Q: What does BEEF-vdW give for Ta3Ge [I-4] (+3% biaxial strain in the (001) plane)?
A: The DOS within ~0.4 eV of E$_{F}$ is 0.679 states/eV per atom.

Q: What does hybrid DFT (HSE06) give for Ti$_{4}$Al$_{3}$ [P6/mmm] (remark: without LO-TO splitting)?
A: The ω$_{max}$(Γ) is 502 cm⁻¹.

Task: estimate the DFT (r2SCAN) result for HfTaNb4B8 [C2/m].
Answer: shortest Ta–neighbor distance in the first coordination shell 2.464 Å and largest Ta–ligand distance in the first coordination shell 2.500 Å

Q: What does r²SCAN+rVV10 give for CdNi2 [Pnma]?
A: The net magnetic moment μ is 0.14 μB/atom.